Computed values

CaHfZrIr2 in I-4m2 by GGA-PBEsol -> density of states N(E) averaged over approximately E_F ± 0.4 eV 0.624 states/eV per atom, mixing enthalpy with respect to I4/mmm CaHf₂Ir₂ and I4/mmm CaZr₂Ir₂ 1.393 meV/atom
YPb₃ intermetallic in Pm3̄m by r²SCAN -> density of states N(E) averaged over approximately E_F ± 0.4 eV 0.525 states/eV per atom, G_H 11.46 GPa, VRH-averaged elastic modulus E 32.14 GPa, elastic constant C11 60.13 GPa, elastic constant C12 52.08 GPa, elastic constant C44 22.32 GPa
RhAgF₆ (rhodium silver fluoride) in R3̄, antimony substitutional on silver (Sb_Ag), 1 of 4 replaced by HSE -> density of states N(E) averaged over approximately E_F ± 0.4 eV 0.062 states/eV per atom, spin polarization ratio near the Fermi energy -99.85 %, cell spin magnetic moment 6 μB, largest local magnetic moment (spin contribution) 0.663 μB
YCuBC in P4/nmm, manganese substitutional on copper (Mn_Cu), 1 of 8 replaced by GGA-PBEsol -> density of states N(E) averaged over approximately E_F ± 0.4 eV 0.297 states/eV per atom
Zr4CuC2N in R-3m, neutral Cu-on-N antisite, 32-atom cell by GGA-PBEsol -> density of states N(E) averaged over approximately E_F ± 0.4 eV 0.436 states/eV per atom
Ba8AuN2 in C2/m, Sr substituting for Ba (6-fold site), 12.5% Sr by optB88-vdW -> density of states N(E) averaged over approximately E_F ± 0.4 eV 0.885 states/eV per atom
Ba₂CuZn₃Sn₄ intermetallic in P4̄m2 by r2SCAN+SOC -> density of states N(E) averaged over approximately E_F ± 0.4 eV 0.308 states/eV per atom
Pd₃Ni₃Sn₂ intermetallic in Pmmm by HSE -> density of states N(E) averaged over approximately E_F ± 0.4 eV 0.435 states/eV per atom
Sr₂Cu₆As₅ (strontium copper arsenide) in I4/mmm, neutral missing copper atom (v_Cu) (4-fold site), supercell of 26 atoms by GGA-PBEsol -> density of states N(E) averaged over approximately E_F ± 0.4 eV 0.280 states/eV per atom
CoNi5Si6 in Pmm2, neutral Si vacancy (site 4 of 6), 48-atom cell by r²SCAN -> density of states N(E) averaged over approximately E_F ± 0.4 eV 0.234 states/eV per atom, spin polarization ratio near the Fermi energy -9.36 %, cell spin magnetic moment 2.902 μB, largest local magnetic moment (spin contribution) 1.566 μB
Mn3Ge in I4/mmm by r²SCAN -> density of states N(E) averaged over approximately E_F ± 0.4 eV 0.537 states/eV per atom, spin polarization ratio near the Fermi energy -28.47 %, largest local magnetic moment (spin contribution) 3.712 μB; vs experimental value: ordered moment = 3.3 μB (D0_22, for Mn, 298 K, composition Mn3.4Ge, site I, alternative solution)
CeIrGa₃ intermetallic in Fmm2 by rMS-RPBEl -> density of states N(E) averaged over approximately E_F ± 0.4 eV 1.478 states/eV per atom
CaAg₂Zn₂ intermetallic in I4/mmm, neutral missing calcium atom (v_Ca), supercell of 25 atoms by HSE -> density of states N(E) averaged over approximately E_F ± 0.4 eV 0.362 states/eV per atom
ordered CoSi₁.₅Ge₀.₅ in Pn3̄m by SOGGA11 -> density of states N(E) averaged over approximately E_F ± 0.4 eV 0.435 states/eV per atom, mixing enthalpy with respect to Fm3̄m CoSi₂ and Fm3̄m CoGe₂ 34.16 meV/atom
Hf2Ge in I4/mcm by HSE12 -> density of states N(E) averaged over approximately E_F ± 0.4 eV 0.241 states/eV per atom
Mg₁₄ZrAl intermetallic in Amm2, gold substitutional on magnesium (Au_Mg) (site 5 of 7), 1 of 28 replaced by AM05 -> density of states N(E) averaged over approximately E_F ± 0.4 eV 0.449 states/eV per atom
Li₃Cu₂O₄ (lithium copper oxide) in C2/m by r²SCAN -> density of states N(E) averaged over approximately E_F ± 0.4 eV 0.215 states/eV per atom, spin polarization ratio near the Fermi energy 96.79 %, largest local magnetic moment (spin contribution) 0.336 μB
MgFeRh₄Al₂ intermetallic in P4/mmm, silicon substitutional on aluminum (Si_Al) (site 1 of 2), 1 of 8 replaced by r²SCAN -> density of states N(E) averaged over approximately E_F ± 0.4 eV 0.197 states/eV per atom, spin polarization ratio near the Fermi energy -7.40 %, cell spin magnetic moment 17.88 μB, largest local magnetic moment (spin contribution) 3.433 μB
FeAg4Pd2Cu2 in Cm by GGA-PBEsol -> density of states N(E) averaged over approximately E_F ± 0.4 eV 0.635 states/eV per atom, spin polarization ratio near the Fermi energy -56.63 %, largest local magnetic moment (spin contribution) 3.075 μB, mixing enthalpy with respect to Fmmm FePd₆Cu₂ and Fmmm FeAg₆Cu₂ -24.66 meV/atom
Sc5Co2Au in Fmmm, neutral Au-on-Sc antisite (site 3 of 3), 32-atom cell by r²SCAN -> density of states N(E) averaged over approximately E_F ± 0.4 eV 0.860 states/eV per atom
La₅Ag₂In intermetallic in I4/mcm, neutral missing lanthanum atom (v_La) (14-fold site), supercell of 32 atoms by LDA -> density of states N(E) averaged over approximately E_F ± 0.4 eV 1.321 states/eV per atom
TiPd₄Au₃ intermetallic in I4/mmm by GGA-PBEsol -> density of states N(E) averaged over approximately E_F ± 0.4 eV 0.531 states/eV per atom
V15Co in Cmmm by r²SCAN -> density of states N(E) averaged over approximately E_F ± 0.4 eV 1.398 states/eV per atom
Zr₄Mo₄CN₇ in Pm, neutral native nitrogen interstitial (Nᵢ), supercell of 32 atoms by HSE -> density of states N(E) averaged over approximately E_F ± 0.4 eV 0.240 states/eV per atom